Simulation summary

8-formula-unit perovskite BaTiO3 cell containing 1 Ga and 1 Nb in place of Ti atoms, most favorable arrangement found, cell and ions relaxed, space group Cm (No. 8), referred to pseudo-cubic axes a ≤ b ≤ c by r²SCAN+rVV10 (remark: not checked against measurements; the cell is polar, so this may be a frozen ferroelectric's response; includes local shifts around the defects) → ionic polarization from formal charges 16.0 μC/cm²
perovskite-type BaTiO3, (001) film clamped to the lattice of SrMoO3, space group Cm, pseudocubic axes a ≤ b by r²SCAN+rVV10 (remark: not checked against measurements; the cell is polar, so this may be a frozen ferroelectric's response) → ionic polarization from formal charges 23.3 μC/cm²
perovskite CaTiO3:Nb,N (1 Nb_Ti + 1 N_O per 8 f.u.), lowest-energy configuration found, zero stress, space group P1, pseudocubic axes with a ≤ b ≤ c by r²SCAN+rVV10 (remark: not checked against measurements; functionals disagree on how polar it is; the cell is polar, so this may be a frozen ferroelectric's response; includes local shifts around the defects) → ionic polarization from formal charges 11.7 μC/cm²
rutile TiO2 with 1 Ti replaced by Zn and 1 oxygen vacancy in a supercell of 8 formula units, lowest-energy arrangement identified, zero stress, space group Cm (No. 8), axes of the ideal rutile cell with a ≤ b by r²SCAN+rVV10 (remark: not checked against measurements; the cell is polar, so this may be a frozen ferroelectric's response; undoped rutile TiO2 comes out much too soft; includes local shifts around the defects) → ionic polarization from formal charges 16.3 μC/cm²
perovskite-type KNbO3, SG R3m, σ_ij = 0, pseudocubic a ≤ b ≤ c by DFT-LDA (remark: not checked against measurements; the cell is polar, so this may be a frozen ferroelectric's response; one mode may be slightly unstable) → ionic polarization from formal charges 19.8 μC/cm²
perovskite-type SrTiO3, (001) film at 0% biaxial strain, space group Cc, pseudocubic axes a ≤ b by r²SCAN+rVV10 (remark: not checked against measurements; functionals disagree on how polar it is; the cell is polar, so this may be a frozen ferroelectric's response; its symmetry isn't settled; omits the quantum motion that keeps real SrTiO3 non-polar) → ionic polarization from formal charges 9.3 μC/cm²
anatase TiO2 with 1 Be_Ti + 1 Be_i per 8 f.u., most favorable arrangement found, P1 symmetry, no external stress, a ≤ b in the ideal anatase frame by DFT (PBEsol) (remark: not checked against measurements; the cell is polar, so this may be a frozen ferroelectric's response; includes local shifts around the defects) → ionic polarization from formal charges 18.4 μC/cm²
perovskite SrTiO3:Hf (1 Hf_Ti per 4 f.u.), epitaxial (001) film, -2% in-plane biaxial strain, P4 symmetry, axes a_pc ≤ b_pc by DFT (PBEsol) (remark: not checked against measurements; for one orientation of the dopants; the cell is polar, so this may be a frozen ferroelectric's response; omits the quantum motion that keeps real SrTiO3 non-polar; includes local shifts around the defects) → ionic polarization from formal charges 11.7 μC/cm²